DFT results

- amorphous In-Zn-O with In:Zn = 1:1, In atom (neighbours O at 2.11, 2.15, 2.25 and 2.31 Å; H at 1.80 Å; nearest metal Zn at 3.06 Å; 1.8 Å from the defect) at an O vacancy holding one H (charge -1; as H on metal; the missing O was bonded to 2 In and 1 Zn; nearest metals In at 1.9 Å, Zn at 2.1 Å, In at 2.2 Å, In at 3.2 Å and Zn at 3.6 Å): r2SCAN meta-GGA (remark: not checked against measurements; a learned potential made the glass; the structure isn't a minimum in HSE06; it may ionize in a larger cell; metals trap two of the electrons, and in HSE06 such forms are almost never as stable as charge +1; without the cell's charged background, about 0.2 eV higher per unit of positive charge; with the core hole its sign may differ) initial-state chemical shift of the In 1s binding energy from its mean in the defect-free film 0.70 eV, initial-state In 1s core-level shift (CLS) from the same atom's binding energy in the pristine structure 0.38 eV